Within DFT-r2SCAN, Heusler Co2TiGa is found to have a shear modulus of 110 GPa, a Young's modulus of 274 GPa, a Poisson ratio of 0.24, a density of 7.94 g/cm³, a hydrostatic bulk modulus of 176 GPa and a universal anisotropy index of 0.32.
Co3Zn in P4/mmm was studied in DFT-r2SCAN, where its shear modulus equals 87.4 GPa, its Young's modulus equals 225 GPa, its Poisson ratio equals 0.29, its density equals 8.79 g/cm³, its hydrostatic bulk modulus equals 178 GPa and its universal anisotropy index equals 1.6.
Within DFT-r2SCAN, Mn6RuIr in P4/m is found to have a shear modulus of 78.3 GPa, a Young's modulus of 196 GPa, a Poisson ratio of 0.25, a density of 9.36 g/cm³, a hydrostatic bulk modulus of 132 GPa and a universal anisotropy index of 1.5.
Within DFT-r2SCAN, La2ScIr4Ga3 in P-4m2 is found to have a shear modulus of 33.0 GPa, a Young's modulus of 91.3 GPa, a Poisson ratio of 0.38, a density of 11.1 g/cm³, a hydrostatic bulk modulus of 132 GPa and a universal anisotropy index of 0.72.
Within DFT-r2SCAN, CsMgH3 in R-3m is found to have a shear modulus of 20.2 GPa, a Young's modulus of 47.7 GPa, a Poisson ratio of 0.18, a density of 3.20 g/cm³, a hydrostatic bulk modulus of 25.0 GPa and a universal anisotropy index of 0.32.
Within DFT-r2SCAN, AgIrO4 in P-1 is found to have a shear modulus of 37.0 GPa, a Young's modulus of 98.1 GPa, a Poisson ratio of 0.32, a density of 8.23 g/cm³, a hydrostatic bulk modulus of 77.5 GPa and a universal anisotropy index of 2.2.
Within r2SCAN+rVV10, SrCaMgBi2 in Cmc21 is found to have a shear modulus of 23.9 GPa, a Young's modulus of 58.3 GPa, a Poisson ratio of 0.22, a density of 5.81 g/cm³, a hydrostatic bulk modulus of 33.2 GPa and a universal anisotropy index of 0.54.
Within DFT-r2SCAN, BaLaMnN4 in P21/m is found to have a shear modulus of 27.3 GPa, a Young's modulus of 72.3 GPa, a Poisson ratio of 0.33, a density of 5.44 g/cm³, a hydrostatic bulk modulus of 67.5 GPa and a universal anisotropy index of 0.64.
Sc6PtAg5 in Immm was studied in DFT-r2SCAN, where its shear modulus equals 35.5 GPa, its Young's modulus equals 94.9 GPa, its Poisson ratio equals 0.34, its density equals 7.13 g/cm³, its hydrostatic bulk modulus equals 97.2 GPa and its universal anisotropy index equals 0.50.
Within r2SCAN+rVV10, MgPTe3 in R-3 is found to have a shear modulus of 16.4 GPa, a Young's modulus of 40.3 GPa, a Poisson ratio of 0.23, a density of 4.85 g/cm³, a hydrostatic bulk modulus of 21.2 GPa and a universal anisotropy index of 1.9.
Within DFT-r2SCAN, TmCoGa5 in P4/mmm is found to have a shear modulus of 61.5 GPa, a Young's modulus of 153 GPa, a Poisson ratio of 0.24, a density of 8.27 g/cm³, a hydrostatic bulk modulus of 100 GPa and a universal anisotropy index of 0.09.
Sc3Zr2In3 in Immm was studied in DFT-r2SCAN, where its shear modulus equals 44.2 GPa, its Young's modulus equals 112 GPa, its Poisson ratio equals 0.26, its density equals 6.09 g/cm³, its hydrostatic bulk modulus equals 78.7 GPa and its universal anisotropy index equals 0.68.